We ran scalar-relativistic CCSD(T) on an isolated Zn⁰–Tl⁰ atom pair (lowest-lying state found, measured from the free-atom dissociation limit) (remark: not checked against measurements; lacks spin-orbit coupling, which matters here) and found that its interaction energy at a separation of 1.1 Å is 130.7 eV, its interaction energy at a separation of 1.2 Å is 83.16 eV, its interaction energy at a separation of 1.3 Å is 53.50 eV, its interaction energy at a separation of 1.4 Å is 34.85 eV, its interaction energy at a separation of 1.5 Å is 22.76 eV and its interaction energy at a separation of 1.6 Å is 14.88 eV.
When an isolated Li⁰–Sb⁰ atom pair (lowest-lying state found, measured from the free-atom dissociation limit) is calculated with scalar-relativistic CCSD(T) (remark: not checked against measurements), the interaction energy at a separation of 0.1 Å is 10194.4 eV, the interaction energy at a separation of 0.125 Å is 7035.3 eV, the interaction energy at a separation of 0.15 Å is 5132.6 eV, the interaction energy at a separation of 0.2 Å is 3058.9 eV, the interaction energy at a separation of 0.25 Å is 1960.3 eV and the interaction energy at a separation of 0.3 Å is 1300.5 eV.
We ran scalar-relativistic MP2 on an isolated pair of neutral Hf and Pb atoms (lowest electronic state found, relative to the separate atoms) (remark: not checked against measurements; lacks spin-orbit coupling, which matters here) and found that its interaction energy at a separation of 1.2 Å is 140.8 eV, its interaction energy at a separation of 1.3 Å is 93.47 eV, its interaction energy at a separation of 1.4 Å is 62.13 eV, its interaction energy at a separation of 1.5 Å is 41.03 eV, its interaction energy at a separation of 1.6 Å is 26.69 eV and its interaction energy at a separation of 1.8 Å is 10.16 eV.
We ran scalar-relativistic MP2 on an isolated pair of neutral Cl and Mo atoms (lowest electronic state found, relative to the separate atoms) (remark: not checked against measurements) and found that its interaction energy at a separation of 1.3 Å is 29.41 eV, its interaction energy at a separation of 1.4 Å is 18.13 eV, its interaction energy at a separation of 1.5 Å is 10.57 eV, its interaction energy at a separation of 1.6 Å is 5.422 eV, its interaction energy at a separation of 1.8 Å is -0.519 eV and its interaction energy at a separation of 2 Å is -2.996 eV.
When an isolated B⁰–Hf⁰ atom pair (lowest-lying state found, measured from the free-atom dissociation limit) is calculated with scalar-relativistic PBE0 (remark: not checked against measurements; lacks spin-orbit coupling, which matters here), the interaction energy at a separation of 0.7 Å is 184.6 eV, the interaction energy at a separation of 0.8 Å is 109.4 eV, the interaction energy at a separation of 0.9 Å is 64.68 eV, the interaction energy at a separation of 1 Å is 38.40 eV, the interaction energy at a separation of 1.1 Å is 23.03 eV and the interaction energy at a separation of 1.2 Å is 13.76 eV.
We ran scalar-relativistic LDA on an isolated pair of neutral Sr and Cd atoms (lowest electronic state found, relative to the separate atoms) (remark: not checked against measurements) and found that its interaction energy at a separation of 3.5 Å is -0.242 eV.
When an isolated Ga⁰–Rh⁰ atom pair (lowest-lying state found, measured from the free-atom dissociation limit) is calculated with scalar-relativistic LDA (remark: not checked against measurements), the interaction energy at a separation of 1.3 Å is 32.35 eV, the interaction energy at a separation of 1.4 Å is 18.13 eV, the interaction energy at a separation of 1.5 Å is 9.154 eV, the interaction energy at a separation of 1.6 Å is 3.509 eV, the interaction energy at a separation of 1.8 Å is -2.123 eV and the interaction energy at a separation of 2 Å is -3.982 eV.
We ran scalar-relativistic LDA on an isolated Cs⁰–Ta⁰ atom pair (lowest-lying state found, measured from the free-atom dissociation limit) (remark: not checked against measurements; lacks spin-orbit coupling, which matters here) and found that its interaction energy at a separation of 2 Å is 4.286 eV, its interaction energy at a separation of 2.2 Å is 1.218 eV, its interaction energy at a separation of 2.4 Å is -0.172 eV, its interaction energy at a separation of 2.6 Å is -0.925 eV and its interaction energy at a separation of 2.8 Å is -1.297 eV.
When an isolated S⁰–Sr⁰ atom pair (lowest-lying state found, measured from the free-atom dissociation limit) is calculated with scalar-relativistic MP2 (remark: not checked against measurements), the interaction energy at a separation of 1.1 Å is 82.52 eV, the interaction energy at a separation of 1.2 Å is 54.17 eV, the interaction energy at a separation of 1.3 Å is 35.93 eV, the interaction energy at a separation of 1.4 Å is 24.31 eV, the interaction energy at a separation of 1.5 Å is 16.43 eV and the interaction energy at a separation of 1.6 Å is 10.71 eV.
We ran scalar-relativistic ωB97M-V on an isolated Mg⁰–Pb⁰ atom pair (lowest-lying state found, measured from the free-atom dissociation limit) (remark: not checked against measurements; lacks spin-orbit coupling, which matters here) and found that its interaction energy at a separation of 1.6 Å is 12.67 eV, its interaction energy at a separation of 1.8 Å is 6.006 eV, its interaction energy at a separation of 2 Å is 2.540 eV, its interaction energy at a separation of 2.2 Å is 0.745 eV, its interaction energy at a separation of 2.4 Å is -0.133 eV and its interaction energy at a separation of 2.6 Å is -0.510 eV.
We ran scalar-relativistic r2SCAN on an isolated pair of neutral Mn and In atoms (lowest electronic state found, relative to the separate atoms) (remark: not checked against measurements) and found that its interaction energy at a separation of 0.3 Å is 7873.6 eV, its interaction energy at a separation of 0.35 Å is 5300.7 eV, its interaction energy at a separation of 0.4 Å is 3700.6 eV, its interaction energy at a separation of 0.45 Å is 2672.0 eV, its interaction energy at a separation of 0.5 Å is 1969.9 eV and its interaction energy at a separation of 0.6 Å is 1056.7 eV.
We ran scalar-relativistic LDA on an isolated Ba⁰–Tl⁰ atom pair (lowest-lying state found, measured from the free-atom dissociation limit) (remark: not checked against measurements) and found that its interaction energy at a separation of 0.9 Å is 589.5 eV, its interaction energy at a separation of 1 Å is 372.8 eV and its interaction energy at a separation of 1.1 Å is 240.0 eV.
We ran scalar-relativistic LDA on an isolated Rh⁰–La⁰ atom pair (lowest-lying state found, measured from the free-atom dissociation limit) (remark: not checked against measurements) and found that its interaction energy at a separation of 0.35 Å is 9226.7 eV, its interaction energy at a separation of 0.4 Å is 6394.2 eV, its interaction energy at a separation of 0.45 Å is 4605.8 eV, its interaction energy at a separation of 0.5 Å is 3392.0 eV, its interaction energy at a separation of 0.6 Å is 1889.2 eV and its interaction energy at a separation of 0.7 Å is 1085.1 eV.
We ran scalar-relativistic ωB97M-V on an isolated Cs⁰–W⁰ atom pair (lowest-lying state found, measured from the free-atom dissociation limit) (remark: not checked against measurements; lacks spin-orbit coupling, which matters here) and found that its interaction energy at a separation of 2 Å is 5.412 eV, its interaction energy at a separation of 2.2 Å is 1.963 eV, its interaction energy at a separation of 2.4 Å is 0.319 eV, its interaction energy at a separation of 2.6 Å is -0.564 eV and its interaction energy at a separation of 2.8 Å is -1.071 eV.
When an isolated Mo⁰–Hf⁰ atom pair (lowest-lying state found, measured from the free-atom dissociation limit) is calculated with scalar-relativistic LDA (remark: not checked against measurements; lacks spin-orbit coupling, which matters here), the interaction energy at a separation of 1.1 Å is 121.2 eV, the interaction energy at a separation of 1.2 Å is 71.42 eV, the interaction energy at a separation of 1.3 Å is 40.96 eV, the interaction energy at a separation of 1.4 Å is 22.17 eV, the interaction energy at a separation of 1.5 Å is 10.71 eV and the interaction energy at a separation of 1.6 Å is 3.966 eV.
When an isolated pair of neutral Al and V atoms (lowest electronic state found, relative to the separate atoms) is calculated with scalar-relativistic PBE0 (remark: not checked against measurements), the interaction energy at a separation of 1.6 Å is 5.307 eV, the interaction energy at a separation of 1.8 Å is 1.713 eV, the interaction energy at a separation of 2 Å is -0.216 eV and the interaction energy at a separation of 2.2 Å is -1.091 eV.